First-principles data

At the r2SCAN+rVV10 level, a surface Zn atom (bonded to 4 O; 1.3 Å below the adsorbate-free surface's top heavy atom; one of 2 alike) beside intact adsorbed EtOH on hydroxylated wurtzite ZnO(0001), with 5.6 bridging OH per nm² (coverage 0.92 per nm²) (remark: the slab has an unscreened polarization field; at best metastable, as a reacted form is lower; a bond of the surface opens) shows a smallest bonded Zn–O distance of 1.97 Å and a distance from Zn to its farthest bonded O neighbor of 2.04 Å.
According to transition-state theory on r2SCAN+rVV10, the reaction Si-CH3 + NH3 → Si-NH2 + CH4 of one molecule with one Si-CH3 bond in hydrogenated amorphous silicon carbonitride (a-SiCN:H, 39 at.% H, Si$_{36}$N$_{22}$C$_{28}$H$_{54}$ cell) (at one 1.87 Å Si–C linkage selected for a low-energy saddle point, target Si bonded to 2 N and 2 C, leaving C to 3 H and 1 Si, with Si–C–X angles of 109°, 110° and 114°) (remark: not checked against measurements; the glass is a bond-switching model; may be several orders of magnitude too high; no tunnelling or back reaction) has an intrinsic rate constant at 25 °C with the molecule in place at the bond (log10 of the value in s⁻¹) of -17.0 and a common logarithm of the rate per bond in s⁻¹ at sorption equilibrium with 1 bar of gas at 25 °C of -19.8.
At the r2SCAN with semicore states level, a Ga atom (bonded to 5 O at 1.87 to 2.01 Å) (the higher in coupling of 2 such) in amorphous Ga2O3 (defect-free, quenched sample 2) (remark: such values missed their lab check; a learned potential made the glass) shows a ⁷¹Ga NMR quadrupolar coupling parameter C_Q of 24.8 MHz.
According to scalar-relativistic MP2, the isolated neutral V–Ni diatomic system (lowest state found, referenced to the free atoms) (remark: not checked against measurements) has an interatomic potential at 0.25 Å of 7118.6 eV, an interatomic potential at 0.3 Å of 4569.0 eV, an interatomic potential at 0.35 Å of 3097.1 eV, an interatomic potential at 0.4 Å of 2197.4 eV, an interatomic potential at 0.45 Å of 1576.5 eV and an interatomic potential at 0.5 Å of 1100.1 eV.
According to LDA on r2SCAN+rVV10 geometries, the Pt(001)/P4mm-PbTiO$_{3}$(001)/Pt(001) junction in short circuit (17 cation planes thick, ending in TiO2, fcc Pt strained to fit the film, abrupt single-domain model, with Sn in place of all the outermost cations at its top interface, polarized away from the top interface) (remark: not checked against measurements) has a normal component of the electric field within the film (negative if directed against the polarisation) of -0.9 MV/cm.
At the r2SCAN level, an In atom (bonded to 6 O; 3.09 Å from the defect) at interstitial H (charge -1; as H on metal; nearest metals Zn at 1.7 Å, In at 1.8 Å, In at 2.4 Å, In at 3.1 Å and Zn at 3.6 Å) in amorphous In-Ga-Zn oxide (In:Ga:Zn = 2:1:2) (remark: not checked against measurements; a learned potential made the glass; usually not the lowest form at this charge; without the cell's charged background, about 0.2 eV higher per unit of positive charge; with the core hole its sign may differ) shows an initial-state In 1s core-level shift (CLS) from the mean In binding energy in the defect-free film of -0.74 eV and an initial-state chemical shift of the In 1s XPS binding energy from the same atom's defect-free value of -0.23 eV.
According to ωB97M-V//r2SCAN+rVV10, the reaction O-H* + APTES → O-Si(OEt)2(C3H8N)* + EtOH (APTES = (3-aminopropyl)triethoxysilane) on amorphous HfO$_{2}$ film surface with an areal OH density of 6.7/nm² (cell footprint 1.19 nm²) (remark: r2SCAN+rVV10 missed its lab check on barriers; one patch of a glass that a learned potential made) has a reaction barrier from the adsorbed state of 1.11 eV and an E$_{TS}$ − E(separated reactants) of -1.08 eV.
According to rev-vdW-DF2//r2SCAN+rVV10, the reaction Si-H* + Ru(cymene)(chd) → Si-Ru(chd)(cymene·H)* (Ru(cymene)(chd) = (1,3-cyclohexadiene)(p-cymene)ruthenium) on 2×1-reconstructed Si(100) with both atoms of each dimer terminated by one H apiece (cell footprint 1.18 nm²) (remark: r2SCAN+rVV10 missed its lab check on barriers; a higher saddle may lie on the way; a lower path may exist) has an E$_{TS}$ − E(separated reactants) of 0.35 eV.
At the scalar-relativistic r2SCAN level, the isolated neutral Ge–Sr diatomic system (putative electronic ground state) shows an energy of the highest occupied orbital at an internuclear distance of 1.3 Å of -3.69 eV, an energy of the highest occupied orbital at an internuclear distance of 1.4 Å of -3.62 eV, an energy of the highest occupied orbital at an internuclear distance of 1.5 Å of -3.53 eV, an energy of the highest occupied orbital at an internuclear distance of 1.6 Å of -3.42 eV, an energy of the highest occupied orbital at an internuclear distance of 1.8 Å of -3.19 eV and an energy of the highest occupied orbital at an internuclear distance of 2 Å of -2.98 eV.
At the transition-state theory on rev-vdW-DF2//r2SCAN+rVV10 level, the reaction [C5HF6O2]* + HfCp(NMe2)3 → NMe2* + [C5HF6O2]Hf(C5H5)(NMe2)2* (HfCp(NMe2)3 = (cyclopentadienyl)tris(dimethylamido)hafnium) at a full inhibitor layer of hexafluoroacetylacetone (enol) (bound by Hhfac → C5HO2F6* + ½ H2; 2.5 per nm²) on clean Ru(0001) (1.57 nm² supercell, gas pressure 10 Pa) (remark: not checked against measurements; from a constrained structure, not a true saddle; with estimated vibrations) shows a base-10 logarithm of the unimolecular rate constant from the adsorbed state in s⁻¹ at 250 °C of -30.3.
According to PBE0-D3(BJ)//ωB97X-D3(BJ), dissociative ionization of gaseous MnCl(CO)2 into Mn(CO)2 + Cl⁺ + 2 e⁻ by electron impact (remark: not checked against measurements) has a thermodynamic energy threshold E$_{thr}$ at 0 K of 17.09 eV.
According to DD-PBE0 on HSE06 geometries, O in an interstitial position (O$_\text{i}$) in 4H-SiC (4H polytype, charge +1, spin 1/2, about Cs symmetry, nucleus: Si with 4 C at 1.86 to 1.89 Å, 4.41 Å from the atom with the most spin, mean of 2 alike) has a Voronoi atomic spin population ρ of 0.008 electrons.